Simulation summary

Calculations on Au2 Cd1 Ge1 Te4 (I4̄2m) with OFR2 yield a cell volume per atom of 31 A^3/atom.